First-principles data

formula & system & functional & remark & segregation energy from a substitutional site in bulk CoSi2 (negative if bound) (most stable site) [eV] \\
\hline
S substituting for Co at the Σ3 (112)[1-10] symmetric tilt grain boundary in fluorite CoSi2 & one solute atom per 1.04 nm² & RPBE & not checked against measurements & -0.51 \\